crystal	space group	case	functional	remark	result
TiBi2FeO6	R3	neutral Bi vacancy (site 2 of 2), 30-atom cell	r²SCAN0	-	computed largest E<sub>g</sub> near the Fermi energy 4.291 eV; computed HOMO-LUMO gap 4.291 eV; total magnetic moment per cell 15 μB; maximum local spin moment 4.259 μB
FePt<sub>4</sub>Ni<sub>3</sub>	I4/mmm	neutral vacant Fe site (VFe), supercell size: 32 atoms	SOGGA	-	electronic density of states near the Fermi level (within about 0.4 eV) 1.270 states/eV per atom; spin polarisation in the vicinity of the Fermi level -29.71 %; total magnetic moment per cell 23.81 μB; maximum local spin moment 3.118 μB
Sr<sub>2</sub>CdO<sub>3</sub>(10-10) slab	P-3m1	15.4 Å thick	GGA-PBEsol	doubtful: the cells may differ in a second way, such as a distortion that only some of them made, so their differences needn't come from the stated change	computed band gap 1.40 eV
EuVO<sub>4</sub>	I4<sub>1</sub>/a	-	GGA-PBEsol	-	lattice constant a 5.075 Å; c-axis lattice parameter 11.34 Å; density 6.073 g cm⁻³; average nearest-neighbor distance 1.835 Å; minimum distance between any two atoms 1.722 Å
HfZr<sub>3</sub>Zn<sub>2</sub>In<sub>5</sub>	Pm	-	GGA-PBEsol	-	formation energy per atom -0.32 eV atom⁻¹
Pt<sub>2</sub>SSe<sub>3</sub>	Cm	two-dimensional (2D) nanosheet, 1 monolayer	BEEF-vdW	doubtful	ionisation energy 6.16 eV
Cs2RhF4Cl2	I4/mmm	(100) surface, 3.5 Å film	HSE	-	average nearest-neighbor distance 2.277 Å; z<sub>max</sub> − z<sub>min</sub> of the slab's atomic positions 2.563 Å; minimum distance between any two atoms 1.904 Å
CaNiSi<sub>2</sub>	-	(11-20)-cut slab, thickness: approx. 8 Å, indexing: ordered cell, substitution: La for outermost Ca	r²SCAN	-	electron work function 3.49 eV
Zr<sub>6</sub>FeCo<sub>5</sub>(010) slab	Cmmm	13.3 Å thick	HSE	-	electronic density of states near the Fermi level (within about 0.2 eV) 0.467 states/eV per atom; spin polarisation in the vicinity of the Fermi level 2.24 %; maximum local spin moment 2.241 μB
InAlPAs	P-4m2	neutral Al-on-P antisite (AlP), 32-atom supercell, elemental reference states	MS-B86bl	doubtful	E<sub>f</sub> 3.18 eV
CaTi<sub>2</sub>N<sub>3</sub>	Immm	-	GGA-PBEsol	-	softest optical mode frequency at q = 0 (negative if unstable) 137.8 cm-1
Pb<sub>2</sub>FeTaO<sub>6</sub>	I4/m	-	LDA+U+SOC	not the ground state; doubtful	harmonic mean of the directional hole effective masses 0.611 m₀
CaB<sub>2</sub>SnO<sub>6</sub>	R-3	neutral H interstitial (H<sub>i</sub>), supercell size: 40 atoms	HSE	doubtful: the result may have an error that comes from the set-up or the analysis	maximum local spin moment 0.141 μB
MnPtCuAl	F-43m	-	r²SCAN	-	formation energy per atom -0.61 eV atom⁻¹
PtCuAl	-	(110)-cut slab, film thickness ~8 Å	r²SCAN	-	electron work function 4.57 eV
BaCo<sub>2</sub>N<sub>2</sub>	I4/mcm	B replacing N (BN), substituted fraction x = 1/12	GGA-PBEsol	-	electronic density of states near the Fermi level (within about 0.4 eV) 0.380 states/eV per atom
Sc4SiPS2	I-4m2	(100) surface, 7.9 Å film	HISS	doubtful: it includes the strain energy of another functional's geometry	surface energy γ 0.80 J m-2
Nb3S4	P-3m1	-	r²SCAN	-	electronic density of states near the Fermi level (within about 0.4 eV) 0.297 states/eV per atom
Cu<sub>6</sub>In<sub>2</sub>SnSb	Pmm2	-	GGA-PBEsol	-	V/N 16.8 Å3/atom
LaZnAsN	P63mc	(11-20) surface, 4.0 Å film	GGA-PBEsol	-	electron work function 4.00 eV
InGa<sub>6</sub>P<sub>7</sub>	Imm2	neutral vacant P site (VP) (site 4 of 4), 28-atom supercell, elemental reference states	GGA-PBEsol	-	E<sub>f</sub> 2.55 eV
Sc<sub>4</sub>MoAl<sub>3</sub>	I4/mmm	neutral vacant Al site (VAl) (8-fold site), supercell size: 32 atoms	r²SCAN+SOC	-	electronic density of states near the Fermi level (within about 0.4 eV) 0.609 states/eV per atom
MnCo<sub>3</sub>Ga<sub>4</sub>(110) slab	P4/mmm	3.9 Å thick	GGA-PBEsol	-	net spin moment 0.75 μB/atom
CsLaTe<sub>2</sub>(11-20) slab	R3m	7.0 Å thick	HSE	-	surface energy γ 0.43 J m-2
Pd<sub>6</sub>Sb<sub>2</sub>P	P-62m	-	GGA-PBEsol	-	softest optical mode frequency at q = 0 (negative if unstable) 29.86 cm-1
Hf<sub>6</sub>VSb<sub>2</sub>	P-62m	-	GGA-PBEsol	-	V/N 20.5 Å3/atom
CoAs2O6	P-31m	(11-20) surface, 9.6 Å film	HISS	not the ground state	computed band gap 4.74 eV
LaRhGe(110) slab	I4<sub>1</sub>md	7.6 Å thick	SevenNet-l3i5 (machine-learned potential)	-	surface energy γ 0.94 J m-2
hcp Fe	-	substitutional Zr (ZrFe), substituted fraction x = 1/36	r²SCAN	doubtful: it includes the strain energy of another functional's geometry	substitutional energy -5.06 eV
Ta<sub>2</sub>Mo	I4/mmm	-	HSE	-	electronic density of states near the Fermi level (within about 0.4 eV) 0.804 states/eV per atom
Sc2PtPd	Fm-3m	(110) surface, 9.2 Å film	r²SCAN	-	average nearest-neighbor distance 2.746 Å; z<sub>max</sub> − z<sub>min</sub> of the slab's atomic positions 7.010 Å; minimum distance between any two atoms 2.657 Å
Ra<sub>2</sub>LaOsO<sub>6</sub>	Fm-3m	-	GGA-PBEsol	not the ground state; without LO-TO splitting	highest optical phonon frequency at Γ 746 cm-1